{"compound": "α-cristobalite SiO₂(101) slab with 4.9 single Si–OH groups per square nanometer of surface", "system": "reaction O-AlBr2* + NH3 → O-AlBr(NH2)* + HBr (co-reactant's ligand exchange; following O-H* + AlBr3 → O-AlBr2* + HBr; the grafted Al is bonded to one O and one OH of the surface), 1.63 nm² cell", "method": "HSE06-D3(BJ)//r2SCAN+rVV10", "calculated gap of the thin slab with its surface states (before the step) [eV]": 6.64, "highest occupied level of the slab (before the step, relative to vacuum) [eV]": -8.39, "lowest unoccupied level of the slab (before the step, relative to vacuum) [eV]": -1.75}